Calculated properties

monoclinic NiPO₂F₃ [Cc] by r2SCAN+U+rVV10 → largest atomic moment 1.70 μB, magnetisation 0.00 T, lead of parallel spins over the best other order -4 meV per magnetic atom
tetragonal Mn₁₅Ga₃Sb₂ [I4/mmm] by PBE → largest atomic moment 3.08 μB, magnetisation 0.28 T, size of the spin polarisation at Fermi level 46 %, lead of parallel spins over the best other order -113 meV per magnetic atom
cubic palladium(II) fluoride [Fd-3m] by PBE → largest atomic moment 1.26 μB, magnetisation 0.00 T, lead of parallel spins over the best other order -41 meV per magnetic atom
Cu2MnBr4 [I-42m] by r2SCAN+U+rVV10 (remark: the magnetic order is undecided) → largest atomic moment 4.42 μB, magnetisation 0.00 T, lead of parallel spins over the best other order 0.0 meV per magnetic atom
Ag5(HF2)2F8 [C2/m] by r2SCAN (remark: the magnetic order is undecided) → largest atomic moment 0.57 μB, magnetisation 0.05 T, lead of parallel spins over the best other order -20 meV per magnetic atom
LiMnSb [P4/nmm] by r2SCAN+rVV10 → largest atomic moment 4.11 μB, magnetisation 0.00 T, lead of parallel spins over the best other order -330 meV per magnetic atom
rhombohedral NiMnTc₂O₆ [R-3] by r2SCAN+rVV10 → largest atomic moment 3.91 μB, magnetisation 0.33 T
trigonal cobalt dioxide [P-31m] by r2SCAN+rVV10 → largest atomic moment 0.45 μB, magnetisation 0.47 T, size of the spin polarisation at Fermi level 100 %, lead of parallel spins over the best other order 54 meV per magnetic atom
U3Pt3Ga8 [Immm] by r2SCAN (remark: the magnetic order is undecided) → largest atomic moment 2.65 μB, magnetisation 0.39 T, size of the spin polarisation at Fermi level 53 %, lead of parallel spins over the best other order 1 meV per magnetic atom
orthorhombic EuDyCuS₃ [Pnma] by r2SCAN (remark: 4f moments left out; the magnetic order is undecided) → largest atomic moment 6.81 μB, magnetisation 0.64 T, size of the spin polarisation at Fermi level 78 %, lead of parallel spins over the best other order 0.0 meV per magnetic atom
tetragonal Bi₂CoFeO₆ [I4mm] by PBE+U → largest atomic moment 3.59 μB, magnetisation 0.00 T, lead of parallel spins over the best other order -162 meV per magnetic atom
rhombohedral CrVO₃ [R-3] by r2SCAN+rVV10 → largest atomic moment 2.35 μB, magnetisation 0.00 T, lead of parallel spins over the best other order -48 meV per magnetic atom
monoclinic PrCu₂O₄ [C2/c] by PBE (remark: 4f moments left out) → largest atomic moment 0.38 μB, magnetisation 0.00 T, size of the spin polarisation at Fermi level 0.0 %, lead of parallel spins over the best other order -1 meV per magnetic atom
rhombohedral LaCeAl₂O₆ [R32] by r2SCAN+U (remark: the magnetic order is undecided) → largest atomic moment 0.95 μB, magnetisation 0.11 T, lead of parallel spins over the best other order 0.0 meV per magnetic atom
cubic Rb₃FeF₆ [Fm-3m] by r2SCAN+U (remark: the magnetic order is undecided) → largest atomic moment 4.09 μB, magnetisation 0.31 T, lead of parallel spins over the best other order 0.0 meV per magnetic atom
tetragonal CsCrH₂ [I-42d] by r2SCAN+rVV10 → largest atomic moment 3.03 μB, magnetisation 0.00 T, lead of parallel spins over the best other order -48 meV per magnetic atom
tetragonal Ba₄ZnTiOs₂O₁₂ [P4/mmm] by r2SCAN → largest atomic moment 1.16 μB, magnetisation 0.00 T, size of the spin polarisation at Fermi level 100 %, lead of parallel spins over the best other order -67 meV per magnetic atom
monoclinic Mn₅Ni₂Zn₂Al [C2/m] by r2SCAN → largest atomic moment 3.74 μB, magnetisation 1.76 T, size of the spin polarisation at Fermi level 10 %, lead of parallel spins over the best other order 51 meV per magnetic atom
rhombohedral FeCrO₃ [R-3] by PBE → largest atomic moment 3.51 μB, magnetisation 0.47 T, lead of parallel spins over the best other order -243 meV per magnetic atom
orthorhombic CaCrP [Pnma] by r2SCAN → largest atomic moment 3.49 μB, magnetisation 0.00 T, lead of parallel spins over the best other order -331 meV per magnetic atom
tetragonal Y₂Co₃P₄ [P-4m2] by r2SCAN (remark: the magnetic order is undecided) → largest atomic moment 0.76 μB, magnetisation 0.06 T, size of the spin polarisation at Fermi level 6 %
GdOF [Pnma] by HSE06 → largest atomic moment 6.87 μB, magnetisation 0.00 T, lead of parallel spins over the best other order -1 meV per magnetic atom
orthorhombic CsSmMnSe₃ [Cmcm] by r2SCAN+rVV10 (remark: 4f moments left out) → largest atomic moment 4.15 μB, magnetisation 0.00 T, lead of parallel spins over the best other order -61 meV per magnetic atom
hexagonal Eu₂Ga₃Ge [P6/mmm] by r2SCAN → largest atomic moment 6.84 μB, magnetisation 1.17 T, size of the spin polarisation at Fermi level 54 %, lead of parallel spins over the best other order 4 meV per magnetic atom
trigonal VMnSb₂ [P-3m1] by r2SCAN (remark: the magnetic order is undecided) → largest atomic moment 3.71 μB, size of the spin polarisation at Fermi level 4 %
Sc2FeCoC2 [P42/mcm] by r2SCAN → largest atomic moment 1.79 μB, magnetisation 0.00 T, size of the spin polarisation at Fermi level 0.0 %, lead of parallel spins over the best other order -164 meV per magnetic atom
tetragonal BaLa₂Ni₂O₆ [I4/mmm] by r2SCAN+U → largest atomic moment 1.56 μB, magnetisation 0.00 T, lead of parallel spins over the best other order -74 meV per magnetic atom
tetragonal K₄Fe₃RuO₈ [P-4] by r2SCAN → largest atomic moment 3.52 μB, magnetisation 0.00 T
rhombohedral Mn₂Co₅Sb [R-3m] by r2SCAN → largest atomic moment 3.46 μB, magnetisation 1.79 T, size of the spin polarisation at Fermi level 19 %, lead of parallel spins over the best other order 80 meV per magnetic atom
Tl2Sr2CaCu2O8 [I4/mmm] by r2SCAN → largest atomic moment 0.40 μB, magnetisation 0.00 T, size of the spin polarisation at Fermi level 0.0 %, lead of parallel spins over the best other order -24 meV per magnetic atom
monoclinic Mg₃VO₄ [P2/c] by r2SCAN → largest atomic moment 2.14 μB, magnetisation 0.00 T, lead of parallel spins over the best other order -190 meV per magnetic atom
Rb2VF6 [I4/mmm] by PBE → largest atomic moment 0.75 μB, magnetisation 0.07 T, lead of parallel spins over the best other order 0.0 meV per magnetic atom